We ran GGA-PBE on AlBN2 (P3m1) (-1.5% biaxial strain in the (0001) plane) and found that its elastic strain energy is 7.119 meV per atom and its mean in-plane stress σ∥ (positive = tensile) is -9.151 GPa. When CaZn2P2 (P-3m1) (under uniaxial strain of -3% in the [0001] direction, other dimensions fixed) is calculated with GGA-PBEsol, the elastic strain energy is 7.356 meV per atom and the uniaxial stress (+ tensile, − compressive) is -4.128 GPa. When Ge3Si3N8 (C2) (+4.5% shear strain between [010] and [001]) is calculated with PET-OMAD-S (machine-learned potential), the elastic strain energy is 11.40 meV per atom and the stress in shear is 7.696 GPa. We ran GGA-PBEsol on AgAsS2 (R-3) (-2% biaxial strain in the (0001) plane) and found that its elastic strain energy is 2.646 meV per atom and its mean in-plane stress σ∥ (positive = tensile) is -1.004 GPa. We ran PBE+D3(BJ) on a 2D sheet of SnO (+1% uniaxial strain along the shortest lattice vector) and found that its elastic strain energy is -0.035 meV per atom and its uniaxial membrane stress (negative in compression) is -0.032 N/m. When cristobalite-like BPO4 (+0.5% strain applied along the [100] axis) is calculated with MACE-MPA-0 (machine-learned potential), the elastic strain energy is 0.105 meV per atom and the uniaxial stress (+ tensile, − compressive) is 0.615 GPa. We ran SevenNet-0 (machine-learned potential) on ZrGeSi2O8 (C2) (-4.5% (100) biaxial strain) and found that its elastic strain energy is 5.845 meV per atom and its mean in-plane stress σ∥ (positive = tensile) is -1.273 GPa. When wurtzite BeO (P6_3mc) (-1.6% strain applied along the [0001] axis) is calculated with Tersoff (force field), the elastic strain energy is 2.926 meV per atom and the uniaxial stress (+ tensile, − compressive) is -7.937 GPa.